First-principles data

formula; space group; case; theory; remark; result
FeCo4Ni3; #160; (11-20) face, 6.1 Å thick film; GAM; -; "average DOS within approximately ±0.2 eV of the Fermi level 1.273 states/eV per atom; spin polarisation near the Fermi level -76.88 %; maximum local spin moment 3.041 Bohr magnetons"
SrMg2Ag2Sn2; #166; neutral Sn_i, 28-atom simulation cell; DFT-HSE06; -; average DOS within approximately ±0.4 eV of the Fermi level 0.214 states/eV per atom
La2Zn3AlGe4; #21; Si_Ge (site 1 of 3), 1 out of 12; DFT-r2SCAN; -; average DOS within approximately ±0.4 eV of the Fermi level 0.368 states/eV per atom
PdAu; C2/m; neutral Au vacancy, 36-atom cell; DFT-r2SCAN; -; "average outward relaxation of the first-neighbor shell around the defect -0.049 Å; maximum displacement of a host atom from its unrelaxed position 0.072 Å"
Ga6P5As; P31m; -; DFT-r2SCAN; -; me* 0.18 m_e
TaPt2SSe5; #8; freestanding sheet, 1-layer; rVV10; doubtful; vacuum work function 4.59 eV
Ti3In; #221; (111) face, 9.5 Å thick film; HSE03; -; average DOS within approximately ±0.2 eV of the Fermi level 1.041 states/eV per atom
Ag2Cu5Al5; P3m1; -; DFT-r2SCAN; -; "length of lattice vector a 2.779 Å; length of lattice vector c 25.45 Å"
TiFePt2; -; (100) film, about 8 Å thick ({110} on the underlying tetragonal axes); DFT-r2SCAN; doubtful; vacuum work function 4.63 eV
rock-salt ThC; Fm-3m; (001) surface, 13.2 Å film; rev-vdW-DF2; doubtful: it includes the strain energy of another functional's geometry; surface energy 1.15 J m-2
cotunnite hafnia; #62; Mo_Hf, 1 out of 8; DFT-r2SCAN; -; substitution energy E_sub 6.09 eV
Fr2VBr6; #225; -; rMS-RPBEl; doubtful: the run may have ended in a false, metastable or unconverged electronic or spin state; "average DOS within approximately ±0.4 eV of the Fermi level 0.464 states/eV per atom; spin polarisation near the Fermi level 98.95 %"
TlCrF6; #148; -; DFT-PBEsol; -; maximum local spin moment 2.631 Bohr magnetons
W2RhCo; I4/mmm; Al substituting for Co, 1 in 8; DFT-r2SCAN; -; "length of lattice vector a 3.792 Å; length of lattice vector c 7.753 Å; mean dopant–neighbour distance over the 12 closest atoms 2.738 Å; volume change per atom 1.043 %"
SrCuSb; #194; -; optPBE-vdW; doubtful: it includes the strain energy of another functional's geometry; formation energy from the elements -0.75 eV/atom
Zr3In2Al; P4/mmm; (110) surface, 6.5 Å film; BEEF-vdW; -; average DOS within approximately ±0.2 eV of the Fermi level 1.140 states/eV per atom
La2Ni2FeRuAl4; #115; -; DFT-PBEsol; -; "average DOS within approximately ±0.4 eV of the Fermi level 0.880 states/eV per atom; spin polarisation near the Fermi level -23.09 %; maximum local spin moment 1.588 Bohr magnetons; excess enthalpy over a mechanical mixture of P4/nmm LaNiRuAl2 and P4/nmm LaNiFeAl2 3.693 meV/atom"
SrCa2N2; #164; -; DFT-PBEsol; -; static relative permittivity 27.6
CdHg5S3Se3; #8; -; PET-OMAD-S (machine-learned potential); -; "Hill-averaged shear modulus GH 13.97 GPa; polycrystalline Young's modulus (Hill) 38.57 GPa; highest phonon frequency at q = 0 for the cell used in the calculation 260.7 cm-1; excess enthalpy over a mechanical mixture of R3m Hg2SSe and R3m Cd2SSe 4.634 meV/atom; isotropic Poisson ratio (VRH) 0.380; isotropic aggregate VP 3.116 km s⁻¹"
Nb5Al; Cmmm; (010) surface, 6.8 Å film; rev-vdW-DF2; doubtful: it includes the strain energy of another functional's geometry; surface energy 2.71 J m-2
epsilon-Fe5Al8; -; -; DFT-r2SCAN; -; "average DOS within approximately ±0.4 eV of the Fermi level 0.356 states/eV per atom; spin polarisation near the Fermi level -33.82 %; maximum local spin moment 2.153 Bohr magnetons"
LaRh2P2; #129; -; TASK; -; average DOS within approximately ±0.4 eV of the Fermi level 0.479 states/eV per atom
V6PtNi; #200; Co_Ni, 1 out of 4; optB88-vdW; -; average DOS within approximately ±0.4 eV of the Fermi level 1.272 states/eV per atom
TiNbMo; #156; -; r²SCAN+rVV10; -; average DOS within approximately ±0.4 eV of the Fermi level 1.067 states/eV per atom
Mg2Cd3Se2Te3; #8; (010) face, 6.7 Å thick film; DFT-HSE06; -; ionization potential 6.03 eV
Cd5ZnS3Se3; #6; neutral Cd_i, 24-atom simulation cell; DFT-r2SCAN; -; maximum displacement of a host atom from its unrelaxed position 0.282 Å
Sc2S2Se; Immm; (100) surface, 14.9 Å film; rev-vdW-DF2; doubtful: it includes the strain energy of another functional's geometry; surface energy 1.09 J m-2
Ba3Pd2Ge4; #12; (110) face, 15.9 Å thick film; DFT-r2SCAN; -; average DOS within approximately ±0.2 eV of the Fermi level 0.554 states/eV per atom
In4Al2NP5; #6; -; HISS; -; "computed widest gap in the density of states around EF 0.798 eV; computed E_gap (HOMO-LUMO) 0.798 eV"
Mg3HgSe4; #31; Au_Hg, 1 out of 4; vdW-DF-cx; -; "net spin magnetization integrated over the cell 0.997 Bohr magnetons; maximum local spin moment 0.266 Bohr magnetons"
chalcopyrite zinc germanium phosphide; #122; Pd_Zn, 1 out of 8; DFT-r2SCAN; doubtful; substitution energy E_sub 1.06 eV
TiW2Mn; -; thin (110)-oriented layer, roughly 9 angstroms thick; PBEsol+DMFT; -; "largest paramagnetic-state d-shell local moment at long times 1.720 Bohr magnetons; maximum instantaneous local moment of a d shell 2.632 Bohr magnetons; effective mass enhancement 1.758"